With r²SCAN, we obtain for an O atom (neighbours Ga at 1.81 Å (which has 3 O), Zn at 1.95 Å (4 O), In at 2.05 Å (5 O); 3.09 Å from the defect) at an O vacancy (charge +1; the missing O was bonded to 1 In, 2 Ga and 1 Zn; nearest metals Ga at 1.8 Å, Zn at 2.1 Å, In at 2.3 Å, Ga at 2.3 Å and Ga at 3.4 Å) in non-crystalline InGaZnO4 (remark: not checked against measurements; a learned potential made the glass; it may ionize in a larger cell; this form is never the stable one in HSE06) a one-third of the trace of the ¹⁷O hyperfine tensor of -55.6 MHz, a smallest-magnitude principal value of the ¹⁷O hyperfine tensor of -47.4 MHz, a principal ¹⁷O hyperfine coupling constant of intermediate magnitude of -47.7 MHz and a largest-magnitude ¹⁷O A-tensor principal component of -71.5 MHz.